Simulation summary

bixbyite In2O3, defect pair of substitutional Zn on the In site and substitutional Zn on the In site (Zn_In–Zn_In), charge -1, spin 1/2, on the In site with 6 O at a mean 2.18 Å and the In site with 6 O at a mean 2.19 Å, about C1 symmetry, nucleus: In with 6 O at 2.13 to 2.25 Å, 2.25 Å from the atom with the most spin
functional: HSE06
remark: this charge is never the stable one; the isotropic part lacks core polarization
¹¹⁵In isotropic hyperfine constant: -91.4 MHz
axial component of the ¹¹⁵In hyperfine tensor, (A∥ − a_iso)/2: -0.90 MHz